Calculated properties

Crystal  Space group  System  Theory  Remark  ΔH_f [eV per atom]
Ba2ZrSnO6  P4/mmm  -  r²SCAN  -  -3.04
Na3Cl2I  P-6m2  -  LDA  -  -1.75
YGaN2  R-3m  -  PBEsol  -  -0.94
ordered Hf0.25Zr0.75O2  P-4m2  -  vdW-DF  -  -3.66
LaB3C3  R3m  -  r²SCAN  -  -0.19
In2GaAl2As5  R3m  -  PET-MAD-S 1.6 (machine-learned potential)  -  -0.46
La2Ni2Ga3Al  Amm2  -  PBEsol  -  -0.60
CuSn  R-3m  -  r²SCAN  -  0.21
BeGeCTe  I212121  -  PBEsol  -  0.43
Sc3YN  Pm-3m  -  PBE  -  -0.52
SnCdSeTe  R3m  -  PW91  doubtful: it includes the strain energy of another functional's geometry  -0.36
NbSiC2  P3m1  P3m1 order with 12% unlike pairs  PBE  -  -0.05
Lu2ZnS4  Fd-3m  -  PBE+D3(BJ)  doubtful: it includes the strain energy of another functional's geometry  -1.77
Zn6SeTe5  Cmmm  -  PBEsol  -  -0.19
Pt2BeAg  Fm-3m  -  SevenNet-0 (machine-learned potential)  -  -0.11
Sc2InGaO6  P-6m2  -  LDA  -  -2.95